DFT results

At the DFT-HSE06 level, Sn₆Si₃Ge (space group R3m) (external pressure of 3 GPa) shows a calculated minimum direct band gap of 0.274 eV.
According to RS-DDH, Sr2ZnS2F2 (space group P-4m2) has a calculated minimum direct band gap of 4.459 eV.
According to DFT-r2SCAN, zinc-blende SiGe (under uniaxial strain of +2.25% in the [110] direction) has a calculated minimum direct band gap of 1.815 eV.
According to N12-SX, Sn₂TiS₃Se₃ (space group P3m1) (external pressure of 2 GPa) has a calculated minimum direct band gap of 1.070 eV.